Formula & Symmetry & Method & Formation energy per atom [eV atom⁻¹] \\
\hline
Sc4Te4Se & I4/m & DFT-r2SCAN & -1.49 \\